Simulation summary

formula  case  method  remark  Al–Ga distance to the 4 nearest Ga neighbors [Å]  Al–Sb distance to the 6 nearest Sb neighbors [Å]
GaSb  aluminum at an interstitial site, defect charge of +1  GGA-PBEsol  from a small supercell, whose images affect the defect strongly  2.80  3.08